We ran LAK on r²SCAN geometries on an O atom (bonded to 2 In and 1 Ga; 2.99 Å from the defect) at interstitial H (charge -1; as H on metal; nearest metals In at 1.9 Å, In at 2.0 Å, Ga at 2.8 Å, Ga at 3.2 Å and In at 3.4 Å) in amorphous In-Ga oxide (In:Ga = 3:1) (remark: such values missed their lab check; a learned potential made the glass; usually not the lowest form at this charge) and found that its ¹⁷O C_Q is 5.16 MHz.

We ran DFT (PBEsol) on the surface vacancy defect (V_Mo) on BCC molybdenum (310) (larger supercell (156 sites), unreconstructed surface) (remark: not checked against measurements) and found that its ΔE$_f$ (bulk reference) is 0.28 eV.

When the elementary step *Al(N(CH$_3$)$_2$)2Cl → *Al(N(CH$_3$)$_2$)Cl + *N(CH$_3$)$_2$ over the Al-terminated RuAl (100) facet is calculated with RPBE//rev-vdW-DF2, the transition-state energy relative to the adsorbed reactant is 0.86 eV and the transition-state energy relative to the gas-phase reactant is -0.73 eV.

When the gas-phase dissociative electron attachment e⁻ + FeH2(CO)2 → FeH(CO)2 + H⁻ is calculated with CCSD(T)//ωB97X-D3(BJ) (remark: not checked against measurements; some of this molecule's thresholds have a large triples correction; a ground state's spin is unsure), the 0 K thermochemical limit for the reaction is 1.92 eV.